Calculated properties

When CTi2 (Fd-3m, no. 227) is calculated with RPBE//rev-vdW-DF2 (remark: not checked against measurements), the harmonic free energy of formation at 200 °C is -0.640 eV/atom, the harmonic free energy of formation at 300 °C is -0.635 eV/atom and the harmonic free energy of formation at 400 °C is -0.631 eV/atom.
When an H atom (neighbours Zn at 1.63 Å (which has 2 O), Zn at 1.71 Å (3 O); nearest O at 2.58 and 3.10 Å; H at 2.24 Å) at an O vacancy holding two H (charge 0; as two H on metals; the missing O was bonded to 2 Ga and 1 Zn; nearest metals Zn at 1.7 Å, Ga at 2.0 Å, Ga at 2.7 Å, Zn at 2.8 Å and Zn at 3.5 Å) in amorphous InGaZnO4 of low density (5.24 g/cm³) is calculated with HSE06 on r2SCAN geometries (remark: such values missed their lab check, which had only other elements; a learned potential made the glass; includes a lasting rearrangement of the glass), the quadrupole coupling C_Q of ²H is 0.059 MHz and the field-gradient asymmetry η is 0.50.